Computed values

the surface reaction SiH3OC(CH3)(CHC(CH3)(O))(ads) → acac(ads) + SiH3(ads) on CsCl-type RuSi(110) with Ru/Si termination (acac: acetylacetonate) was studied in rev-vdW-DF2 (remark: this method missed its lab check; it probably has a faster way to split), where its ETS relative to the gas-phase reactant equals -1.35 eV.
the reaction Co(iPr-amd)2* → Co(iPr-amd)* + iPr-amd* on Al/Co-terminated CoAl(110) (iPr-amd: N,N'-diisopropylacetamidinate) was studied in RPBE//rev-vdW-DF2 (remark: the saddle has no imaginary mode on a rigid slab; the program warned about an electronic state; may be bound too weakly, as this method favours another spin; DFT didn't follow the whole path), where its ETS relative to the gas-phase reactant equals 2.15 eV.